amorphous gallium zinc oxide with an atomic Ga:Zn ratio of 1:5, Zn atom (bonded to 4 O at 1.94 to 2.07 Å), defect-free, quenched sample 3 by r2SCAN with semicore states (remark: such values missed their lab check; a learned potential made the glass) → quadrupole coupling C_Q of ⁶⁷Zn 34.6 MHz